Computed values

volume diffusion of Cu in fcc Au by RPBE (remark: the same calculation in r2SCAN missed its lab check) => energy of the substitutional Cu above the most stable state of Cu there 0.00 eV, energy of the pair of substitutional Cu and a vacancy on Au sites above the most stable state of Cu there 0.30 eV
Cu diffusion along the coincidence interface of Rh(111) with Al-terminated α-Al2O3(0001), matched at 3:1 surface cells, rotated by 30°, Al2O3 strained by -2.2% and -2.2% by RPBE (remark: the same calculation in r2SCAN missed its lab check; an idealized interface; the cell's two interfaces act on each other across the thin layer) => energy of the substitutional Cu above the most stable state of Cu there 0.00 eV, energy of the pair of substitutional Cu and a vacancy on Rh sites above the most stable state of Cu there 0.81 eV, energy of the Cu interstitial or interstitialcy above the most stable state of Cu there 1.73 eV
Cu diffusion along the fcc Ir Σ3[1-10](111) STGB by RPBE (remark: the same calculation in r2SCAN missed its lab check) => energy of the substitutional Cu above the most stable state of Cu there 0.00 eV, energy of the pair of substitutional Cu and a vacancy on Ir sites above the most stable state of Cu there 1.32 eV